Computed values

hydroxylated monoclinic HfO2(-111), with 2.3 terminal OH and 2.3 bridging OH per nm², surface Hf atom (bonded to 6 O, and to Cl of the adsorbate; 1.6 Å below the adsorbate-free surface's top heavy atom; one of 2 alike) beside reacted SOCl2 (split into ClOS (on Hf and O) and Cl (on Hf)), coverage 0.76 per nm² by PBEsol ΔSCF on r2SCAN+rVV10 geometries (remark: its lab check passed, but had no case like this; its calibration, in a metal, may not carry over; other products may be lower; less sure for a transition metal in a compound) -> core-level Hf 4f7/2 binding energy (from the vacuum level of the adsorbate-free surface, calibrated to one measured line) 21.15 eV